Computed values

| Formula | Space group | Functional | Computed lowest direct bandgap [eV] |
|---|---|---|---|
| Sn₂ZrHfO₈ | Pm | PBEsol | 2.892 |
| Sn₃Pb₃Se₂Te₄ | C2/m | r2SCAN | 0.237 |